DFT results

Si on Hf's site next to W on Hf's site in monoclinic HfO2 in P21/c (net spin 2 μB at charge 0 and 1 μB at charge -1, in a metastable form at charge -1) was studied in HISS (remark: the host also self-traps holes; such values missed their lab check), where its Eem for hole capture at q = -1 (vertical, if radiative) equals 4.72 eV.